Computed values

At the r²SCAN with HSE06 band edges level, the VAu₂–AlN(101̄0) interface (remark: this method failed its lab check) shows an electron barrier of 2.65 eV and a hole barrier of 2.96 eV.